compound & system & method & remark & result \\
\hline
amorphous In-Zn oxide (In:Zn = 2:1) & In atom (bonded to 5 O at 2.06 to 2.23 Å), defect-free, quenched sample 7 & LAK on r2SCAN geometries & such values missed their lab check, which had only other elements; a learned potential made the glass & C_Q(¹¹⁵In) -249 MHz \\
indium zinc oxide (amorphous, 5 In per 1 Zn) & In atom (bonded to 5 O at 2.10 to 2.14 Å), melt-quench model no. 7, without defects & r2SCAN with semicore states & such values missed their lab check, which had only other elements; a learned potential made the glass & C_Q(¹¹⁵In) 324 MHz \\
a-InGaZnO (In:Ga:Zn = 3:2:1) & In atom (bonded to 5 O; 3.84 Å from the defect) at an O vacancy holding one H (charge +1; as H on metal; the missing O was bonded to 1 In, 2 Ga and 1 Zn; nearest metals Ga at 1.8 Å, In at 2.0 Å, Ga at 2.6 Å, Zn at 3.1 Å and Ga at 3.2 Å) & LAK on r2SCAN geometries & such values missed their lab check, which had only other elements; a learned potential made the glass & C_Q(¹¹⁵In) -225 MHz \\
indium gallium oxide (amorphous, 3 In per 1 Ga) & In atom (bonded to 6 O; to 5 O without the defect; 3.61 Å from the defect) at interstitial H (charge -1; as H on metal; nearest metals Ga at 1.6 Å, In at 2.4 Å, In at 3.1 Å, In at 3.3 Å and Ga at 3.6 Å) & r²SCAN & such values missed their lab check, which had only other elements; a learned potential made the glass; usually not the lowest form at this charge; includes a lasting rearrangement of the glass & C_Q(¹¹⁵In) 215 MHz; quadrupolar asymmetry parameter η$_{Q}$ 0.53 \\
indium gallium oxide (amorphous, 2 In per 1 Ga) & In atom (bonded to 5 O at 2.03 to 2.22 Å), melt-quench model no. 6, without defects & LAK on r2SCAN geometries & such values missed their lab check, which had only other elements; a learned potential made the glass & C_Q(¹¹⁵In) -205 MHz \\
a-InGaZnO (In:Ga:Zn = 10:1:1) & In atom (bonded to 6 O at 2.11 to 2.33 Å), melt-quench model no. 7, without defects & r2SCAN with semicore states & such values missed their lab check, which had only other elements; a learned potential made the glass & C_Q(¹¹⁵In) 57 MHz \\
indium gallium oxide (amorphous, 1 In per 2 Ga) & In atom (with a share of the trapped electrons; neighbours O at 2.11, 2.13, 2.15, 2.56 and 2.64 Å; nearest metal Ga at 2.71 Å; 1.66 Å from the defect) at an O vacancy (charge 0; the missing O was bonded to 1 In and 2 Ga; nearest metals Ga at 1.6 Å, In at 1.7 Å, Ga at 1.9 Å, Ga at 3.0 Å and Ga at 3.4 Å) & LAK on r2SCAN geometries & such values missed their lab check, which had only other elements; a learned potential made the glass & C_Q(¹¹⁵In) 217 MHz; quadrupolar asymmetry parameter η$_{Q}$ 0.81 \\
a-InGaZnO (In:Ga:Zn = 3:1:1) & In atom (with a share of the trapped electrons; neighbours O at 2.09, 2.17, 2.26 and 2.31 Å; nearest metal In at 2.85 Å; 1.78 Å from the defect) at an O vacancy (charge 0; the missing O was bonded to 4 In; nearest metals In at 1.8 Å, In at 1.9 Å, In at 2.3 Å, In at 2.8 Å and Zn at 3.8 Å) & HSE06 on r2SCAN geometries & such values missed their lab check, which had only other elements; a learned potential made the glass; the structure isn't a minimum in HSE06; includes a lasting rearrangement of the glass & C_Q(¹¹⁵In) -297 MHz; quadrupolar asymmetry parameter η$_{Q}$ 0.40 \\
indium gallium oxide (amorphous, 1 In per 1 Ga) & In atom (bonded to 5 O; 3.61 Å from the defect) at interstitial H (charge +1; as a hydroxyl; nearest metals In at 2.7 Å, In at 2.7 Å, In at 2.8 Å, Ga at 3.0 Å and Ga at 3.4 Å) & HSE06 on r2SCAN geometries & such values missed their lab check, which had only other elements; a learned potential made the glass & C_Q(¹¹⁵In) 261 MHz \\
a-InGaZnO (In:Ga:Zn = 2:1:3) & In atom (bonded to 5 O and 1 H; to 6 O without the defect; 2.25 Å from the defect) at an O vacancy holding one H (charge +1; as H on metal; the missing O was bonded to 2 In and 2 Zn; nearest metals Zn at 2.0 Å, In at 2.3 Å, In at 2.3 Å, Zn at 3.0 Å and Zn at 3.1 Å) & HSE06 on r2SCAN geometries & such values missed their lab check, which had only other elements; a learned potential made the glass & C_Q(¹¹⁵In) 274 MHz \\
a-InGaZnO (In:Ga:Zn = 2:3:1) & In atom (bonded to 4 O; to 5 O without the defect; 2.62 Å from the defect) at an O vacancy holding two H (charge +2; as one H on metal and a hydroxyl; the missing O was bonded to 1 In and 2 Ga; nearest metals Ga at 1.8 Å, In at 2.2 Å, Ga at 2.5 Å, Ga at 3.4 Å and Ga at 3.8 Å) & r²SCAN & such values missed their lab check, which had only other elements; a learned potential made the glass & C_Q(¹¹⁵In) 440 MHz; quadrupolar asymmetry parameter η$_{Q}$ 0.73 \\
amorphous In-Ga-Zn oxide (In:Ga:Zn = 4:1:1) & In atom (bonded to 5 O; 3.03 Å from the defect) at interstitial H (charge +1; as a hydroxyl; nearest metals In at 2.6 Å, In at 2.7 Å, In at 2.7 Å, In at 3.0 Å and In at 3.1 Å) & r²SCAN & such values missed their lab check, which had only other elements; a learned potential made the glass & C_Q(¹¹⁵In) 228 MHz; quadrupolar asymmetry parameter η$_{Q}$ 0.18 \\
non-crystalline In$_{2}$O$_{3}$ & In atom (bonded to 4 O at 2.08 to 2.13 Å), melt-quench model no. 7, without defects & LAK on r2SCAN geometries & such values missed their lab check, which had only other elements; a learned potential made the glass & C_Q(¹¹⁵In) 296 MHz \\
a-InGaZnO (In:Ga:Zn = 1:4:1) & In atom (bonded to 5 O at 2.07 to 2.20 Å), melt-quench model no. 6, without defects & LAK on r2SCAN geometries & such values missed their lab check, which had only other elements; a learned potential made the glass & C_Q(¹¹⁵In) 176 MHz \\
non-crystalline InGaZnO$_{4}$ & In atom (with a share of the trapped electrons; neighbours O at 2.16, 2.18, 2.43 and 2.59 Å; nearest metal Ga at 2.75 Å; 1.73 Å from the defect) at an O vacancy with one H 4.0 Å away (charge -1; as H on metal; the missing O was bonded to 1 In, 1 Ga and 1 Zn; the metals nearest to the vacant site are Ga at 1.4 Å, In at 1.7 Å, Zn at 2.2 Å, Zn at 3.3 Å and In at 3.5 Å) & LAK on r2SCAN geometries & such values missed their lab check, which had only other elements; a learned potential made the glass; metals trap two of the electrons, and in HSE06 such forms are almost never as stable as charge +1 & C_Q(¹¹⁵In) -346 MHz; quadrupolar asymmetry parameter η$_{Q}$ 0.67 \\
indium zinc oxide (amorphous, 1 In per 3 Zn) & In atom (bonded to 5 O at 2.10 to 2.20 Å), melt-quench model no. 7, without defects & LAK on r2SCAN geometries & such values missed their lab check, which had only other elements; a learned potential made the glass & C_Q(¹¹⁵In) -85 MHz \\